- ordered Ge0.4Si0.6 (Imm2), Sb incorporated on the Ge sublattice (SbGe) (site 2 of 4), 1 in 12: PET-OMat-S (machine-learned potential) energy of substitution 0.80 eV
- MoN (P6_3/mmc), Cr incorporated on the Mo sublattice (CrMo) (site 1 of 2), 1 in 16: DFT (r2SCAN) (remark: doubtful: it includes the strain energy of another functional's geometry) energy of substitution 0.34 eV
- Ga5AlAs6 (P3m1), Fe substituting for Ga (site 3 of 5), 1 in 15: PET-OMat-S (machine-learned potential) energy of substitution 1.79 eV
- 2H-WSe2, Sb incorporated on the W sublattice (SbW), 1 in 8: DFT (LDA) (remark: doubtful: it includes the strain energy of another functional's geometry) energy of substitution 4.68 eV
- ZnInAlO4 (Imma), Ni substituting for In, 1 in 4: r2SCAN+rVV10 (remark: doubtful: it includes the strain energy of another functional's geometry) energy of substitution 1.42 eV
- orthorhombic PtGe, Ga incorporated on the Ge sublattice (GaGe), 1 in 16: SevenNet-l3i5 (machine-learned potential) energy of substitution -0.37 eV
- BeGeAs2 (R3m), Sb incorporated on the Ge sublattice (SbGe), 1 in 7: DFT-PBEsol (remark: doubtful: it includes the strain energy of another functional's geometry) energy of substitution 1.00 eV
- MoAlB MAB phase, C incorporated on the B sublattice (CB), 1 in 10: MACE-MPA-0 (machine-learned potential) energy of substitution 2.48 eV
- VNbS4 (P-6m2), Ru incorporated on the Nb sublattice (Ru_Nb), 1 in 4: MACE-MPA-0 (machine-learned potential) (remark: doubtful: it includes the strain energy of another functional's geometry) energy of substitution 1.48 eV
- LuBiAl2O6 (R3), Sn incorporated on the Bi sublattice (SnBi), 1 in 4: PET-OMat-S+D3(BJ) (machine-learned potential) energy of substitution 0.50 eV
- C, substitutional N impurity (NC) in a sheet, 1 in 54: DFT-PBE (remark: doubtful) energy of substitution 0.51 eV
- PtSe2, Hf incorporated on the Pt sublattice (HfPt) in a sheet, 1 in 12: DFT (LDA) (remark: doubtful: it includes the strain energy of another functional's geometry) energy of substitution -2.17 eV
- Co (Fm-3m), substitutional Cu impurity (CuCo), 1 in 27: SevenNet-l3i5 (machine-learned potential) energy of substitution 0.38 eV
- RbLaAl2As2 (Pm), Pb incorporated on the As sublattice (PbAs) (3-fold site), 1 in 8: DFT-PBE energy of substitution 1.45 eV
- MgCdZnO3 (P3m1), Bi incorporated on the Mg sublattice (BiMg), under -1% of biaxial strain in the (0001) plane, 1 in 4: DFT-PBEsol energy of substitution 6.04 eV
- NaLiGaH2 (I4mm), Si incorporated on the Ga sublattice (SiGa), 1 in 5: DFT-PBE energy of substitution 0.54 eV